Calculated properties

Within MEAM (force field), rocksalt NbC ((001) biaxial strain, ε = -0.8%) is found to have an energy relative to the unstrained structure of 2.849 meV/atom and an avg. in-plane stress (+ = tension) of -4.894 GPa.
Within MACE-MPA-0 (machine-learned potential), AlH₃ [#167] ((101̄0) biaxial strain, ε = +1%) is found to have an energy relative to the unstrained structure of 0.665 meV/atom and an avg. in-plane stress (+ = tension) of 1.169 GPa.
ScGaN₂ [#166] (+1% equibiaxial strain in (0001), other strain components zero) was studied in RPBE, where its energy relative to the unstrained structure equals 3.060 meV/atom and its avg. in-plane stress (+ = tension) equals 4.678 GPa.
Within PET-OMat-S (machine-learned potential), LiBGeO₄ [#82] ((001) biaxial strain, ε = -0.8%) is found to have an energy relative to the unstrained structure of 0.496 meV/atom and an avg. in-plane stress (+ = tension) of -0.960 GPa.